* In4P3As/In2PAs heterostructure with an anion-first interface and +0% strain in In2PAs: HSE06 with PBE spin-orbit shift and PBE potential alignment (remark: positive if it keeps its carrier in the second material) CBO 0.140 eV